{"formula": "α-cristobalite SiO2(101) with 4.9 single silanols per nm²", "case": "band of the antisymmetric Hf-O stretch of OH bonded to Hf (one mode per cell) at the reacting site before the step Hf-O-H* + Hf(NMe2)4 → Hf-O-Hf(NMe2)3* + HNMe2 (earlier: HfCl4 binds at O-H and loses Cl as HCl, then H2O replaces the grafted group's Cl with OH, releasing HCl (three times)), 1.6 nm² cell", "xc": "DFT (PBEsol)", "remark": "such values missed their lab check in r2SCAN+rVV10; less sure, as it couples to atoms that were held", "harmonic frequency ω [cm^-1]": 530}
{"formula": "hydroxylated m-HfO2(-111) with 2.3 terminal and 2.3 bridging OH groups per nm²", "case": "band of the bend of OH bonded to two Hf (the 2nd highest in wavenumber of 6 such; one mode per cell) at the reacting site after the step O-H* + TaCl5 → O-TaCl4* + HCl, slab model with a cell area of 1.3 nm²", "xc": "DFT (PBEsol)", "remark": "such values missed their lab check in r2SCAN+rVV10; the product may have lower forms", "harmonic frequency ω [cm^-1]": 1093}
{"formula": "GaN", "case": "defect pair of Ca at the Ga position and an interstitial F atom, charge -2, Cs symmetry, local vibrational mode: the highest of 8 found about its light atoms, mostly of atoms other than the defect's F", "xc": "r2SCAN meta-GGA", "remark": "further local modes may be missing", "harmonic frequency ω [cm^-1]": 819, "harmonic vibrational frequency with one ¹⁴N atom 2.40 Å from the defect's F replaced by ¹⁵N [cm^-1]": 809}
{"formula": "H-terminated Ge(111) (one H per surface Ge atom)", "case": "band of the antisymmetric Hf-N stretch of N bonded to two C and Hf (mixed with the rock of CH3 bonded to N; symmetric N-C stretch of CH3 bonded to N; 2 modes per cell) at the reacting site after the step Ge-H* + Hf(NMe2)4 → Ge-Hf(NMe2)3* + HNMe2, slab model with a cell area of 1.2 nm²", "xc": "DFT (PBEsol)", "remark": "the product may have lower forms", "mean harmonic wavenumber weighted by IR intensity [cm^-1]": 528}
{"formula": "a-InGaZnO4 surface at a coverage of 6.9 OH/nm²", "case": "band of the antisymmetric C-H stretch of CH3 bonded to C (6 modes per cell) at the reacting site before the step O-H* + O-SiH2(NHtBu)* → (O)2SiH2* + tBuNH2 (earlier: SiH2(NHtBu)2 binds at O-H and loses NHtBu as tBuNH2), slab model with a cell area of 1.2 nm²", "xc": "r²SCAN+rVV10", "remark": "such values missed their lab check in r2SCAN+rVV10; one small patch, and a learned potential made the glass", "mean harmonic wavenumber weighted by IR intensity [cm^-1]": 3086, "ν_anh (Morse estimate) [cm^-1]": 2956, "harmonic frequency ω of the deuterated analog (D for H) [cm^-1]": 2285}
{"formula": "β-Si3N4(0001) (NH2: 6.0 nm⁻², NH: 6.0 nm⁻²)", "case": "band of the symmetric N-H stretch of weakly hydrogen-bonded NH2 bonded to Si (5 modes per cell) at the reacting site before the step N-MoF5* + N2H4 → N-MoF4(NHNH2)* + HF (earlier: MoF6 binds at N-H and loses F as HF; one surface proton had also moved), slab model with a cell area of 1.5 nm²", "xc": "DFT (PBEsol)", "remark": "such values missed their lab check in r2SCAN+rVV10", "mean harmonic wavenumber weighted by IR intensity [cm^-1]": 3407}
{"formula": "zinc-blende GaAs", "sg": "F-43m", "case": "Mg on Ga's site next to interstitial Li, charge 0, C2v symmetry, local vibrational mode: the 2nd highest of 6", "xc": "RPBE at r²SCAN's lattice", "harmonic frequency calculated in the 64-atom host supercell with one k-point [cm^-1]": 375}
{"formula": "bare Si(100), with buckled dimers (p(2×2))", "case": "band of the symmetric Hf-C stretch of CH bonded to two C and Hf (one mode per cell) at the reacting site after the step HfCp(NMe2)3 → Hf(C5H5)(NMe2)2* + NMe2*, 1.2 nm² cell", "xc": "rev-vdW-DF2", "remark": "the product may have lower forms", "harmonic frequency ω [cm^-1]": 304}